DFT results

formula & space group & method & result & experiment \\
\hline
γ-indium monoselenide & R3m & r²SCAN & mass per unit volume 5.23 g/cm^3; signed distance to the hull of all other phases (positive above) -61 meV per atom; cohesion energy 3.14 eV/atom & density = 5.59 g/cm³ (rhombohedral) \\
Ni$_3$Ge$_2$ & Pmma & GGA-PBEsol & calculated VBM–CBM gap 0.00 eV & - \\
(NH$_4$)$_8$(ClO$_4$)(IO$_4$)$_7$ & P$\bar{4}$ & HSE06+D3 & calculated VBM–CBM gap 4.18 eV & - \\
Zr$_8$TiNbZn$_2$Sb$_4$ & C2 & r2SCAN+rVV10 & shear modulus μ 54 GPa; tensile modulus 140 GPa & - \\
LiTlBa$_2$Mg$_4$W$_2$O$_8$(PO$_4$)$_4$ & C2 & r²SCAN & heat of formation -2.63 eV/atom & - \\
Zr$_3$Ta$_2$AlC & Fd$\bar{3}$m & GGA-PBEsol & magnetic moment 0.00 μB per atom & - \\
Mg$_2$Cr$_8$Pd$_9$Pt$_4$Ag & P4/mmm & r²SCAN & shear modulus μ 76 GPa; tensile modulus 195 GPa & - \\
B$_4$O$_3$N$_2$(10$\bar{1}$0) surface & P31m & r²SCAN & surface energy 1.56 J/m^2 & - \\